Simulation summary

Within r2SCAN+U shifted to the HSE06 gap, Ca₂Fe₂₂O₃₃ in No. 1 is found to have a refractive index at long wavelengths of 2.32, an electronic permittivity of 5.40, a refractive index at 589 nm of 2.40, a birefringence at long wavelengths of 0.056, a birefringence at 589 nm of 0.076 and an onset of direct absorption at 1 per μm of 1.34 eV.

Within r2SCAN+rVV10 shifted to the HSE06 gap, ClH₂O₂Tm in No. 11 is found to have a refractive index at long wavelengths of 1.80, an electronic permittivity of 3.25, a refractive index at 589 nm of 1.82, a birefringence at long wavelengths of 0.070, a birefringence at 589 nm of 0.073 and a Abbe number of 56.